HSE predicts that Hf<sub>3</sub>TiC<sub>2</sub>N<sub>2</sub> (space group P-6m2) has a lowest optical phonon at the zone centre (negative if imaginary) of 75.79 cm⁻¹.

GGA-PBEsol predicts that Sc<sub>2</sub>SbSe (space group R3m) (at the lattice parameters of Sc<sub>2</sub>SbTe) has a resistivity from phonons at 300 K (in the basal plane) of 73.20 μΩ cm, a resistivity from phonons at 300 K (along c) of 204.6 μΩ cm, an electron-phonon coupling constant λ of 0.597 and an electrons' mean free path at 300 K of 2.461 nm.

r2SCAN+SOC gives MoCuZn (space group P4mm) (on the lattice of MoIrZn) a density of states within about 0.2 eV of the Fermi level of 0.429 states/eV per atom.

vdW-DF predicts that Ga<sub>4</sub>Al<sub>4</sub>TeSe<sub>7</sub> (space group P3m1) (uniaxially strained by +2% along [11-20]) has a calculated smallest direct gap of 1.106 eV.

MS2 predicts that CsNaMg<sub>2</sub>AsP (space group Imm2) (remark: doubtful: it includes the strain energy of another functional's geometry) has a formation energy of -0.67 eV/atom.

GGA-PBEsol predicts that Li (space group Im-3m) (-2.4% uniaxial strain along [001]) has a calculated band gap of 0.00 eV. Measurements on unstrained Li (bcc, Im-3m) find a band gap of 0 eV (a metal, no gap).

r2SCAN+D3(BJ) predicts that tungstenite (WS<sub>2</sub>) (space group P6<sub>3</sub>/mmc) has a calculated smallest direct gap of 1.896 eV. When WS2 (P63/mmc) is measured, the smallest direct gap is 2.0 eV (300 K, A exciton transition energy, exciton binding not added).

r²SCAN predicts that MgCaO2 (space group R-3m) (-0.8% biaxial strain in the (0001) plane) has a lattice constant a of 3.161 Å, a lattice constant c of 15.73 Å, a density of 3.527 g/cm³, a mean distance to the nearest neighbour of 2.212 Å, a shortest distance from O to its first shell of neighbours of 2.174 Å and a longest distance from O to its first shell of neighbours of 2.325 Å.